Simulation summary

| formula | space group | case | functional | remark | result |
|---|---|---|---|---|---|
| As substituting for one Nb atom at a depth of 3.3 Å in Si-terminated NbSi2(10-12) | - | - | BEEF-vdW on rescaled rev-vdW-DF2 geometries | the same calculation in rev-vdW-DF2 missed its lab check on pure metals; metastable, as a structure with a displaced host atom lies lower; reference state: metastable, as a structure with a displaced host atom lies lower | E_segr from a like site at 4.1 Å depth to this site (negative if exothermic) -0.29 eV |
| Al | Fm-3m, #225 | Pt_Al at the unstable stacking fault along the 1/6[11-2] slip path on (111) | r2SCAN | not checked against measurements | segregation energy at the site closest to the fault plane (negative = bound) -0.022 eV; segregation energy at the lowest-energy site near the fault (negative = bound) -0.048 eV; change in fault energy per 1% of sites, estimated for a dilute random solid solution 0.1 mJ/m² |
| δ-Ni2Si(100) slab in which one Si atom 3.1 Å below the Ni-terminated surface is replaced by Ru | - | axis convention b < a < c | BEEF-vdW on rescaled rev-vdW-DF2 geometries | the same calculation in rev-vdW-DF2 missed its lab check on pure metals; a whole plane shifted sideways, so it may depend on the slab's size; reference state: metastable, as a structure with a displaced host atom lies lower | E_segr from a like site at 3.5 Å depth to this site (negative if exothermic) -0.20 eV |
| AlNi | Pm-3m, #221 | Sc_Ni at the (110) APB, 1/2[1-11] shift, after a sideways translation away from the ideal geometry | RPBE on r2SCAN geometries | not checked against measurements | segregation energy at the site closest to the fault plane (negative = bound) -0.519 eV |